| Formula | Space group | System | Method | Result |
|---|---|---|---|---|
| TlCuO | P21/m, no. 11 | - | r2SCAN+U | incompressibility 22 GPa |
| RbHg4 | I4/mmm, no. 139 | - | r2SCAN | theoretical electronic band gap 0.00 eV |
| HfPdGe | F-43m, no. 216 | - | r2SCAN | modulus of elasticity in shear 60 GPa; elastic modulus 159 GPa |
| CsNdSb4O12 | P-31m | carriers: electrons | PBEsol, with HSE06's band energies | relative contribution of acoustic phonons to the resistivity for conduction electrons, to the nearest 5 per cent 0.00 %; electron density-of-states effective mass (HSE06) 0.47 m0 |